Computed values

Crystal	Space group	Case	Functional	Remark	Result
rutile germanium dioxide	P4₂/mnm	arsenic–silicon defect pair (As_Ge–Si_Ge), charge 0, spin 1/2, about C2v symmetry, nucleus: O with 2 Ge at 1.87 to 1.90 Å and 1 As at 1.95 Å, 1.95 Å from the atom with the most spin, mean of 2 alike	r2SCAN on HSE06 geometries	this charge is never the stable one	¹⁷O nuclear quadrupole coupling e²Qq/h 8.29 MHz; integrated spin magnetization in the atom's Voronoi volume 0.091 electrons
silicon	-	aluminum–iron defect pair (Al_Si–Feᵢ), Cs geometry, charge q = +1	RPBE at r2SCAN's lattice	-	Al–Si separation averaged over 2 neighbours of the defect's aluminum atom (64-site supercell, single-k-point sampling) 2.409 angstrom
polar orthorhombic (Pca21) HfO₂ with Gd on 6.25% of the cation sites and compensating vacancies on 1.56% of the O sites	-	(111) film, equibiaxial strain -1%, one SQS realization (Hf₃₀Gd₂O₆₃), lowest unconstrained path found for polarization switching in 32 f.u.	DFT-PBEsol	not checked against measurements	ΔE_sw (switching barrier) 34.4 meV per formula unit
amorphous HfO₂ with a surface OH density of 6.7 nm⁻²	-	Zr atom (in C9H17N2Zr; bonded to 2 N and 5 C, and to 2 O of the surface) of the adsorbed product of the step O-H* + ZrCp(NMe2)3 → O-Zr(C5H5)(NMe2)2* + HNMe2, surface concentration Γ = 0.84 nm⁻²	r2SCAN ΔSCF on r2SCAN+rVV10 geometries	not checked against measurements; one small patch, and a learned potential made the glass; the product may have lower forms; less sure for a transition metal in a compound	Zr 3d5/2 chemical shift relative to Zr bonded to 3 N and 5 C in gaseous cyclopentadienyltris(dimethylamido)zirconium -0.01 eV; initial-state part of the Zr 3d5/2 shift (relative to Zr bonded to 3 N and 5 C in gaseous ZrCp(NMe2)3) 0.72 eV; final-state (screening) part of the Zr 3d5/2 shift (relative to Zr bonded to 3 N and 5 C in gaseous ZrCp(NMe2)3) -0.73 eV
O-covered W(110) (0.50 ML, threefold sites, 2×1)	-	surface W atom (bonded to O and 10 W, and to Cl of the adsorbate; 1.2 Å below the adsorbate-free surface's top heavy atom; one of 3 alike) beside reacted HfCl4 (split into Cl3Hf (on O and W) and Cl (on W)), surface concentration Γ = 0.88 nm⁻²	RPBE ΔSCF on r2SCAN+rVV10 geometries	its lab check passed, but had no case like this; other products may be lower	E_B(W 4f7/2) (E_F = 0, calibrated to one experimental line) 31.58 eV; ΔBE(W 4f7/2) vs. the substrate peak 0.19 eV
alpha-quartz silica	-	carbon–zirconium defect pair (C_Si–Zr_Si), +1 charge state, S = 1/2, symmetry close to C1	DD-PBE0 on HSE06 geometries	-	net spin magnetization summed over all C sites 0.00 electrons; net spin magnetization summed over all O sites 1.01 electrons; net spin magnetization summed over all Si sites -0.01 electrons; net spin magnetization summed over all Zr sites 0.00 electrons
amorphous In-Ga-O with In:Ga = 2:1	-	O atom (bonded to 3 In and 1 Ga at 2.01 to 2.26 Å), quenched, defect-free, sample ID 8	HSE06 on r2SCAN geometries	such values missed their lab check; a learned potential made the glass	¹⁷O NMR quadrupolar coupling parameter C_Q -2.57 MHz
IrO2	P42/mnm	C trapped at a vacancy of Ir	PBEsol on rescaled r2SCAN geometries	not checked against measurements	log10 of the vacancy concentration per host atom required to trap 50% of the C at 100 °C -60.0; log10 of the vacancy concentration per host atom required to trap 50% of the C at 400 °C -33.4; log10 of the vacancy concentration per host atom required to trap 50% of the C at 800 °C -21.0